First-principles data

indium yttrium oxide InYO3 in P3m1, constrained to the LaYO3 lattice
functional: PBE
calculated E_g (direct): 0.929 eV